At the mBEEF level, Ge5Si4C(11-20) (R3m, #160) (t_film = 7.6 Å) (remark: doubtful: it includes the strain energy of another functional's geometry) shows a surface energy per unit area of 1.01 J/m^2.
According to HSE06, a neutral Cu interstitial in CuZnP2O7 (C2, #5) (33 atoms/cell) has a calculated max. energy gap near EF of 1.941 eV, a calculated E_gap (HOMO-LUMO) of 0.063 eV, a total spin magnetic moment of the cell of 2 Bohr magnetons and a maximum atom-resolved spin moment of 0.701 Bohr magnetons.
According to r²SCAN, Fe3Co2Ga (C2/m) has a mean separation ⟨d⟩ between cobalt and its 12 closest neighbors of 2.598 Å and a mean separation ⟨d⟩ between iron and its 12 closest neighbors of 2.606 Å.
At the HSE06 level, a neutral Sr monovacancy (site 2 of 2) in Sr8BiSb5 (I-4, #82) (supercell size: 28 atoms, reference: pure elements) (remark: doubtful: it includes the strain energy of another functional's geometry) shows an E_form of 3.72 eV.
At the SevenNet-0 (machine-learned potential) level, SrCF (C2/m, #12) shows an enthalpy of formation of -1.97 eV per atom.
According to mBEEF, CrB-type YGe has a N(E) within ~0.2 eV of EF of 0.471 states/eV per atom and a ⟨vF⟩ of 4.985 10⁵ m/s.
According to SevenNet-0 (machine-learned potential), AuAg4Zn4 (I4/mmm, #139) has a compression modulus of 89 GPa.
According to HSE06, a neutral Se-on-Sb antisite (site 1 of 4) in Ge2Sb4SeTe7 (Pm, #6) (supercell size: 28 atoms, reference: pure elements) (remark: doubtful: it includes the strain energy of another functional's geometry) has an E_form of 0.90 eV.
At the PBEsol+DMFT level, La3Mn4Sn4 (Immm, #71) (remark: not the ground state) shows a maximum dynamically screened moment of a d shell in the paramagnetic state of 3.757 Bohr magnetons and a maximum instantaneous local moment of a d shell of 3.853 Bohr magnetons.
According to HSE06, Sr2SbBr(101) (I4_1/amd, #141) (t_film = 11.6 Å) has a surface energy per unit area of 0.36 J/m^2.
According to HSE06, a neutral O monovacancy (site 1 of 3) in NiSe2O5 (nickel diselenite) (C2/c, #15) (32 atoms/cell) has an average nearest-neighbor outward relaxation at the defect site of -0.325 Å and a displacement d_max of the most displaced host atom of 0.337 Å.
According to PBEsol, Ba2UMnS2O4 (I4/mmm) has a mean atomic volume of 18.5 Å³ per atom.